Calculated properties

We ran r²SCAN+rVV10 on S$_5$SeSi$_3$ (space group C2/m) and found that its density ρ is 2.40 g/cm^3, its energy relative to competing phases is 13 meV atom⁻¹ and its E$_{coh}$ per atom is 4.30 eV per atom.
We ran DFT-r2SCAN on a B$_3$Sc$_2$Tl(0001) slab (space group P$\bar{3}$m1) and found that its specific surface energy is 0.32 J/m2.
We ran GLLB-SC on Na$_2$O$_7$S$_2$ (space group P$\bar{1}$) and found that its theoretical E$_g$,dir − E$_g$ (GLLB-SC) is 0.09 eV.
When Ca3C16Br2 (space group R-3m) is calculated with r²SCAN+rVV10, for its lowest face, the surface energy γ is 0.26 J/m2 and the work function is 2.85 eV.
When K2SbOF5 (space group Cm) is calculated with r²SCAN+rVV10, the density ρ is 3.86 g/cm^3, the energy relative to competing phases is 16 meV atom⁻¹ and the E$_{coh}$ per atom is 4.00 eV per atom.
We ran DFT-r2SCAN on Sc26Zn27 (space group Pm-3m) (no spin) and found that its density ρ is 4.92 g/cm^3, its E$_{coh}$ per atom is 3.10 eV per atom and its total density of states (TDOS) at E$_F$ is 0.758 per eV per atom.
When Ni4GeO6 (space group Pmma) is calculated with r²SCAN+U, the formation energy from the elements is -1.41 eV per atom.
We ran r²SCAN, with faces that a learned potential relaxed and DFT didn't on Sr2Ta2O7 (space group Cmc21) and found that its 5 nm particle formation energy from slabs optimized with a machine learning potential rather than DFT is -3.201 eV per atom.